{"compound": "CuCdAlS3", "space_group": "Cm", "system": "at 300 K", "method": "r²SCAN", "third- to second-order force ratio F_3/F_2 in percent at classical thermal displacements": 20, "4ph percentage of the scattering rate of heat-carrying modes": 19, "percentage contribution of tunneling to thermal conductivity": 2}
{"compound": "Mo3B2", "space_group": "P4/mbm, No. 127", "method": "r²SCAN", "thermal pressure coefficient along the a axis at 300 K [MPa/K]": 5.5, "thermal pressure coefficient along the b axis at 300 K [MPa/K]": 5.5, "compressive thermal stress along c per unit temperature rise in a fixed cell at 300 K [MPa/K]": 5.6}
{"compound": "MgSeO4 (magnesium selenate)", "space_group": "Cmcm, No. 63", "system": "600 K", "method": "r²SCAN", "50% quantile of the κ_L-weighted phonon frequency distribution for a 100 nm grain size [cm-1]": 102, "90% quantile of the κ_L-weighted phonon frequency distribution for a 100 nm grain size [cm-1]": 259}
{"compound": "Mg2Si5N8", "space_group": "Cc, No. 9", "system": "600 K", "method": "r²SCAN", "median heat-carrier MFP [nm]": 69, "κ-weighted median phonon speed [km s⁻¹]": 5.6, "median τ of heat-carrying phonons [ps]": 7.4}
{"compound": "BaAg2SiTe2Se2", "space_group": "C2, No. 5", "method": "r²SCAN+rVV10", "c_v at 298 K [J g⁻¹ K⁻¹]": 0.239}
{"compound": "Y3AuS6", "space_group": "P-1", "system": "at 300 K", "method": "r²SCAN", "frequency at 50% cumulative lattice thermal conductivity [cm-1]": 41, "frequency at 90% cumulative lattice thermal conductivity [cm-1]": 115}
{"compound": "CuBe2", "space_group": "Fd-3m, No. 227", "system": "mobile electrons", "method": "r²SCAN+SOC", "remark": "The undoped crystal's own electrons and holes change the coefficient by 10 μV/K or more up to 10²¹ per cm³ at 300 K, up to 10²¹ at 600 K and up to 10²¹ at 900 K, and the second set's often at heavier doping and lower temperature too. Those values hang on the overlap, and on giving electrons and holes the same relaxation time. r2SCAN can close a real gap", "maximum S²σ/τ at 300 K [×10¹⁰ W/(m K² s)]": 0.045, "maximum S²σ/τ at 600 K [×10¹⁰ W/(m K² s)]": 0.18, "maximum S²σ/τ at 900 K [×10¹⁰ W/(m K² s)]": 0.29}
{"compound": "SrMnTeO6", "space_group": "P312, No. 149", "method": "HSE06", "ε_∞": 3.84, "optical index n": 1.96, "optical birefringence": 0.342, "below-gap reflectance": 0.105, "electronic part of the polarisability (α_el) [Å³ per formula unit]": 14.1}